Computed values

optB88-vdW gives the (11-20) surface of GaBP2 in R3m (3.5 Å film) (remark: doubtful: it includes the strain energy of another functional's geometry) a surface energy of 0.71 J/m2. LDA predicts that a (100)-oriented surface of Ti2CO2 in I-4m2 (slab thickness = 4.9 Å) (remark: doubtful: it includes the strain energy of another functional's geometry) has a surface energy of 1.52 J/m2. PET-OMAD-S+D3(BJ) (machine-learned potential) gives a (11-20)-oriented surface of InAl2P3 in P3m1 (slab thickness = 8.0 Å) a surface energy of 1.13 J/m2. MACE-MPA-0 (machine-learned potential) predicts that a (001)-oriented surface of IrRu2NiGe2 in P-4m2 (slab thickness = 6.2 Å) has a surface energy of 1.46 J/m2. PBEsol predicts that a (11-20)-oriented surface of anti-CdI2-type dititanium monoxide (slab thickness = 7.4 Å) has a surface energy of 2.37 J/m2. PBE gives a (0001)-oriented surface of Zr3N2 in R-3c (slab thickness = 10.5 Å) a surface energy of 2.36 J/m2. PBEsol gives the (110) surface of TiAl4 in C2/m (9.0 Å film) (remark: doubtful: it includes the strain energy of another functional's geometry) a surface energy of 1.47 J/m2. PET-MAD-S 1.6 (machine-learned potential) predicts that a (010)-oriented surface of Ca2SnO4 (dicalcium stannate) in Pbam (slab thickness = 9.7 Å) has a surface energy of 1.46 J/m2.